{"formula": "α-cristobalite SiO2(101) slab with single (Q3) silanols at a coverage of 4.9 nm⁻²", "case": "N atom (in C6H16MoN3; bonded to C and Mo) of the adsorbed product of the step O-Mo(NtBu)2(NMe2)* → O-Mo(NtBu)(NMe2)(NH)* + Me2C=CH2 (earlier: Mo(NtBu)2(NMe2)2 binds at O-H and loses NMe2 as HNMe2), coverage 0.61 per nm²", "xc": "r2SCAN on r2SCAN+rVV10 geometries", "remark": "the product may have lower forms", "ground-state q_Bader(N) [e]": -1.14, "Bader charge of N with the core hole (hole charge included) [e]": -1.06, "core-hole-induced increase in the adsorbate's Bader electron count (overestimates CT)": 0.17}
{"formula": "Ga1 N1", "case": "vacancy–As defect pair (V(N)–As(N)), charge -1, atom: N with 4 Ga at 1.89 to 2.00 Å, 3.4 Å from the defect", "xc": "r²SCAN", "N Bader charge q (ground state) [e]": -1.62, "shift in the QTAIM atomic charge of N from its value in the defect-free crystal [e]": -0.01}